DFT results

HSE06 ΔSCF on r2SCAN+rVV10 geometries run on α-cristobalite SiO2(101) surface with 4.9 single silanol groups per nm², C atom (in C3H9NSi; bonded to 3 H and N; one of 2 alike) of the adsorbed product of the step O-SiMe2(NMe2)* + H → O-SiMe(NMe2)* + CH4 (earlier: SiMe2(NMe2)2 binds at O-H and loses NMe2 as HNMe2), coverage 0.61 per nm² (remark: its lab check passed, but had no case like this; the product may have lower forms) finished: carbon 1s ionisation energy referred to the adsorbate-free surface's vacuum level after calibration against a single measured line = 291.24 eV